Simulation summary

HSEsol predicts that tetragonal ordered Mg0.25Hg0.0625Cd0.6875Te in I-42m has a magnetization M of 0.00 μ_B/atom.
r²SCAN gives a F interstitial defect in orthorhombic SnCa2O4 in Pbam a lattice volume expansion due to a single fluorine interstitial of 5.1 Å^3 and a change in the cell's net magnetic moment due to a single fluorine interstitial of 0.99 μB.
r²SCAN predicts that orthorhombic PbZnAsP in I212121 has a ρ of 6.23 g/cc, an energy relative to competing phases of 122 meV per atom, a cohesive energy of 2.73 eV/atom and a density of states at the Fermi level of 0.00 per eV per atom.
HSE06, as a correction to r²SCAN+rVV10 gives a β-Ga2Se3(010) slab (atoms: as cut) an IP_HSE06 of 5.69 eV and an EA (HSE06) of 3.75 eV.
r²SCAN gives CuNiPdO4 in Imma an elongation of the Wulff shape of 1, a Wulff shape flatness of 1.09, a proportion of the equilibrium particle surface occupied by the dominant facet type of 31 %, a mean specific surface energy of the Wulff polyhedron of 1.202 J/m^2, a 5 nm particle formation energy of -0.692 eV/atom and a sphericity of the Wulff shape of 0.94.
HSE06 predicts that triclinic Ag8PtB7C32N32 in P1 has a theoretical VBM–CBM gap of 0.06 eV.
r²SCAN gives tetragonal Co9SmSi4 in I4/mcm an E_f of -0.40 eV/atom.
r²SCAN predicts that delafossite InAgO2 in R-3m has a ρ of 7.17 g/cc, an energy relative to competing phases of -31 meV per atom and a cohesive energy of 3.98 eV/atom.